## OH-covered SiO2 (101) surface (α-cristobalite model) with 4.9 (Si-O)3Si-OH groups per nm², etch step (*O)3Si(OH) + HF(g) + H2O(g) → (*O)2SiF(OH) + *OH + H2O(g) (HF breaking the Si-O back bond, with H2O as the proton's relay), 1.63 nm² supercell
ωB97M-V//r2SCAN+rVV10 results
remark: not checked against measurements; a better way to the gas may need less
energy change on desorption of the gaseous product: 0.47 eV

## gas-phase reaction GaF3 + H2S → GaF2(SH) + HF
transition-state theory on CCSD(T)//PBE0-D3(BJ) results
remark: not checked against measurements; the saddle lies below the separated products; the reactants first form a complex; the barrier from the reactants' complex may be much higher
log10(k′/s⁻¹), with k′ the pseudo-first-order rate constant at 100 Pa co-reactant and 200 °C: 5.4
log10(k′/s⁻¹), with k′ the pseudo-first-order rate constant at 100 Pa co-reactant and 300 °C: 5.0
log10(k′/s⁻¹), with k′ the pseudo-first-order rate constant at 100 Pa co-reactant and 400 °C: 4.7